Q: What does r2SCAN+rVV10 give for gallium-doped Hf<sub>0.5</sub>Zr<sub>0.5</sub>O<sub>2</sub> in the polar Pca2_1 phase, Ga on 6.25% of cation sites with compensating V_O on 1.56% of O sites ((111) film, +2% biaxial strain, one Hf<sub>15</sub>Zr<sub>15</sub>Ga<sub>2</sub>O<sub>63</sub> SQS)?
A: The ECN of Ga is 5.1, the average first-shell bond length of Ga is 1.980 angstrom, the ECN of Hf is 6.5, the average first-shell bond length of Hf is 2.132 angstrom, the ECN of Zr is 6.4 and the average first-shell bond length of Zr is 2.142 angstrom.